DFT results

compound; symmetry; case; method; remark; result; experimental value
NbMo2RuN4; P3m1, no. 156; neutral vacant Nb site (VNb), 32-atom supercell, referenced to the pure elements; r2SCAN meta-GGA; -; defect formation energy 2.7 eV; -
Y8ZnAl2; C2/m, no. 12; (100) facet, 8.8 Å thin film; r2SCAN meta-GGA; -; surface energy 1.3 J/m²; -
SrCaNi3; P3m1, no. 156; -; r2SCAN meta-GGA; -; energy of formation -0.1 eV per atom; -
Sn3PtS4Se4; Pm, no. 6; Al-for-Sn substitution (AlSn) (next to 3 S and 3 Se), 1 out of 6; r2SCAN meta-GGA; doubtful: it includes the strain energy of another functional's geometry; substitution energy -0.4 eV; -
HfSn2S2Te3Se; Cm, no. 8; -; rev-vdW-DF2; -; "density 6.064 g/cm³; mean distance to the nearest neighbour 2.659 Å; lattice constant a 14.03 Å; lattice constant b 3.791 Å; lattice constant c 9.995 Å; β of the conventional cell 104.1 °"; -
Nb4W3Mo4; C2/m; (110) surface, 4.4 Å film; HISS; -; work function 4.3 eV; -
Au5CuSn6; P-31m, no. 162; (10-10) facet, 6.4 Å thin film; r2SCAN+SOC; -; computed band gap 0.0 eV; -
Cu4ZnAl; C2/m; Ga substituting for Zn, 1 in 6; vdW-DF2; doubtful: it includes the strain energy of another functional's geometry; substitution energy 0.2 eV; -
MoWMnAl; F-43m, no. 216; -; PBEsol+DMFT; -; "largest lasting moment of a d shell in the paramagnet 2.115 μB; largest instantaneous moment of a d shell 2.767 μB"; -
yttrium sesquioxide (Y2O3); C2/m, no. 12; -; PET-MAD-S 1.6 (machine-learned potential); -; bulk modulus 143 GPa; Y2O3 (Ia-3): bulk modulus = 145 GPa
Ca3Pd9B2Ge; P-3, no. 147; Cd-for-Ca substitution (CdCa) (12-fold site), 1 out of 9; r2SCAN meta-GGA; -; substitution energy 1.1 eV; -
Sc2S3; P-3m1; sheet, 2 layers; rMS-RPBEl; -; mean electron mass 0.83 electron masses; -